## PdRhAs, (100) film, thickness: approx. 8 Å, indexing: ordered cell, substitution: Ir for outermost Rh
v2-sregTM results
density of electronic states g(E) within roughly 0.2 eV on either side of the Fermi level: 0.543 states/eV per atom

## Cu2CeLiP2 in P-3m1
HSEsol results
density of electronic states g(E) within roughly 0.2 eV on either side of the Fermi level: 0.035 states/eV per atom
spin polarization near the Fermi level: 7.89 %
maximum spin magnetic moment on a single atom: 0.974 Bohr magnetons

## Al4CuTi5 in P4/mmm, (101)-oriented surface, film thickness 8.3 Å
r²SCAN results
density of electronic states g(E) within roughly 0.2 eV on either side of the Fermi level: 1.024 states/eV per atom

## ZnLaCa in I4mm, (100)-oriented surface, film thickness 9.0 Å
HSE06 results
density of electronic states g(E) within roughly 0.2 eV on either side of the Fermi level: 0.908 states/eV per atom